Computed values

monoclinic Cd4Zn2Se3STe2 in C2 by DFT (PBEsol) → ΔEf -0.52 eV atom⁻¹